First-principles data

a parallel bilayer of MgCl2 on HfS2 in AbC CaB stacking, sites lettered from the bottom, anions in capitals, strained to a common lattice
functional: HSE06-D3(BJ) on r2SCAN+rVV10 geometries
remark: not checked against measurements; sensitive to the layer spacing, which this method didn't relax
stacking energy relative to AbC AbC: 76.60 meV per unit cell

cubic Sc₂O₃, substitutional F impurity at the O site, spin magnetic moments of 0 and 1 μB in charge states +1 and 0, respectively
functional: HISS
ΔQ in the one-dimensional configuration coordinate diagram (+1/0): 2.27 amu^½ Å
maximum atomic displacement between charge states +1 and 0: 0.21 Å

the aqueous cleavage of the Si-P bond of SiF3-PH2 (a cluster model of phosphorus-doped silicon) by F⁻, 3 further explicit waters, etchant at 1 mol/L, associative path
functional: LC-ωPBE-D3(BJ)/SMD//B3LYP-D4
remark: this method missed its lab check; no saddle was found, so a constrained structure stands in for it; in ωB97M-V/SMD it lies below a neighboring minimum, so is no barrier from that side
activation free energy from the separated reactants to the first transition state (Si–F bond formation) at 25 °C: 36.3 kJ mol⁻¹

vacancy on the Ga site near the interface of Si₃N₄ on both polar surfaces of Al₀.₂₅Ga₀.₇₅N, IF 1, metal-face (0001) Al₀.₂₅Ga₀.₇₅N against Si₃N₄, depth 3.2 Å in Al₀.₂₅Ga₀.₇₅N, NN: 4 N
functional: DFT (r2SCAN)
remark: one site in one model; a broken-symmetry spin state; the same calculation in HSE06 missed its lab check
Hubbard U of the defect level, U_eff, with q = 0 as the middle charge state: 1.29 eV

a bilayer of PtSSe (S-Pt-Se from the bottom) on PtS2 midway between AbC AcB and AbC BaC stacking, sites lettered from the bottom, anions in capitals, strained to a common lattice
functional: HSE06-D3(BJ) on r2SCAN+rVV10 geometries
remark: not checked against measurements
electrostatic potential difference (vacuum above minus vacuum below): 752.2 mV

amorphous In-Ga-O with In:Ga = 3:1, O atom (bonded to 4 In at 2.12 to 2.38 Å), defect-free, melt-quenched sample 8
functional: DFT (r2SCAN)
remark: such values missed their lab check; a learned potential made the glass
C_Q (e²qQ/h) of ¹⁷O: -2.87 MHz
asymmetry parameter of the nuclear quadrupole interaction: 0.48

extra Ag atom in phosphosilicate glass with one P to eight Si, q = -1, EF = Eg/2 above the VBM, average of the lowest-energy sites of all cells
functional: r2SCAN+rVV10 on r2SCAN geometries
remark: not checked against measurements; the glass is a bond-switching model
solution energy referenced to bulk Ag: 3.45 eV
solution energy relative to a free Ag atom: 0.28 eV

amorphous In-Zn-O with In:Zn = 1:3, O atom (bonded to 2 In and 2 Zn; 2.78 Å from the defect) at an O vacancy holding two H (charge 0; as two H on metals; the missing O was bonded to 1 In and 3 Zn; nearest metals In at 2.0 Å, Zn at 2.1 Å, Zn at 2.1 Å, Zn at 2.3 Å and In at 3.3 Å)
functional: DFT (r2SCAN)
remark: such values missed their lab check; a learned potential made the glass
C_Q (e²qQ/h) of ¹⁷O: 2.09 MHz
asymmetry parameter of the nuclear quadrupole interaction: 0.73

PtSSe(S-Pt-Se)/GaS in AbbA BaC stacking, PtSSe on top and its atoms listed from the bottom, registry given bottom first, anions in caps, strained to a shared lattice constant a
functional: r2SCAN+rVV10
remark: not checked against measurements
vertical separation between the closest atomic planes of neighboring layers: 3.107 Å
electrostatic potential difference (vacuum above minus vacuum below): 622.4 mV
interlayer shear mode of rigid layers: 15.3 cm^-1
rigid-layer breathing mode frequency: 29.7 cm^-1
bottom-to-top interlayer electron transfer Δn: 3.33 ×10¹² cm⁻²

amorphous GeO₂ network, one N2 molecule
functional: rev-vdW-DF2 on r2SCAN+rVV10 geometries
remark: not checked against measurements; a learned potential made the glass; in some cells the top is approximate, as no saddle converged
permeation energy barrier ΔE_perm (top of the easiest pathway through the glass, with the free gas as zero), median value for 5 cells: 0.78 eV
median migration energy Em of 5 model cells (deepest site to the peak of the lowest-barrier path across the glass): 1.05 eV

vacancy on the Ga site near the interface of SiO₂ on both polar surfaces of Al₀.₂₅Ga₀.₇₅N, IF 1, metal-face (0001) Al₀.₂₅Ga₀.₇₅N against SiO₂, depth 3.2 Å in Al₀.₂₅Ga₀.₇₅N, NN: 4 N
functional: hybrid DFT (HSE06)
remark: one site in one model; a broken-symmetry spin state
net spin moment of the cell at charge +1: 0.00 μB
smallest N-N interatomic distance across the vacant site (charge state +1): 3.60 Å
largest Hirshfeld atomic magnetic moment, on N, in charge state +1: 0.78 μB

surface of amorphous Al₂O₃, initially clean, on which O atoms at an areal density of 5.4 nm⁻² have each been replaced with 2 Br, 1.11 nm² supercell
functional: r2SCAN+rVV10
remark: a rebuilt layer, which a real surface needn't reach; one patch of a glass that a learned potential made; the slab may be too thin
mean Bader charge before modification of surface Al bonded to 1 Br of the added atoms: 2.58 e
mean Bader charge of surface Al bonded to 1 added Br, after modification: 2.56 e
⟨d(Al–O)⟩ of the intact back bonds before modification for surface Al bonded to 1 of the added Br atoms: 1.822 Å
mean d(Al–O) of intact back bonds, post-modification, surface Al with 1 added Br: 1.895 Å

initially bare Si(100), with buckled dimers (p(2×2)), after adding 16.9 F per nm², one impact of a neutral 25 eV Ar atom, incident along the normal, aimed at a point 0.1 Å from the highest Si atom, on a line that passes 1.43 Å from F 0.7 Å above the top and 1.53 Å from F 0.7 Å above the top, slab at 0 K, depths below the host's highest atom, negative above it
functional: r2SCAN molecular dynamics
remark: one trajectory, not a mean
distance of the incident particle from the nearest target atom 1.2 fs into the simulation: 3.39 Å
distance of the incident particle from the nearest target atom 7.1 fs into the simulation: 2.81 Å
distance of the incident particle from the nearest target atom 13 fs into the simulation: 2.29 Å
distance of the incident particle from the nearest target atom 20.4 fs into the simulation: 1.77 Å
distance of the incident particle from the nearest target atom 24.6 fs into the simulation: 1.57 Å
distance of the incident particle from the nearest target atom 50.2 fs into the simulation: 2.52 Å

GaN(0001), with NH2 on three in four of the top Ga atoms and NH3 on the rest, after replacing 8.6 NH2 per nm² by Cl, 1.05 nm² cell
functional: r2SCAN+rVV10
remark: the polar slab has an unscreened field
mean Bader charge before modification of surface Ga bonded to 1 Cl of the added atoms: 1.68 e
mean Bader charge of surface Ga bonded to 1 added Cl, after modification: 1.66 e
⟨d(Ga–N)⟩ of the intact back bonds before modification for surface Ga bonded to 1 of the added Cl atoms: 1.943 Å
mean d(Ga–N) of intact back bonds, post-modification, surface Ga with 1 added Cl: 1.945 Å

pristine Al(111), surface Al atom (bonded to 6 Al, and to N of the adsorbate; 0.9 Å above the adsorbate-free surface's top heavy atom) beside intact adsorbed HfCp(NMe2)3, coverage 0.91 × 10¹⁴ cm⁻²
functional: r2SCAN+rVV10
lower end of the Al–Al bond-length range: 2.87 Å
upper end of the Al–Al bond-length range: 2.96 Å
distance from surface Al to the bonded N atom of the adsorbate: 2.06 Å

monoclinic ZrO₂, substitutional Ca impurity at the Zr site next to a substitutional N impurity at the O site, charge +2, spin 1/2, on the O site with 3 Zr at a mean 2.09 Å, about C1 symmetry, nucleus: Zr with 7 O at 2.03 to 2.27 Å and 1 N at 2.58 Å, 2.58 Å from the atom with the most spin
functional: PBEsol on HSE06 geometries
e²qQ/h (⁹¹Zr): 36.3 MHz
spin density integrated over the atom's Voronoi cell: 0.007 electrons